First-principles data

* BeCdSn2P4 [#82]: DD-r2SCANH with spin-orbit coupling theoretical band gap 1.59 eV
* Mg2VN3 [Cmc21]: perturbation theory (r2SCAN) electronic permittivity, as AMSET was given it 5.7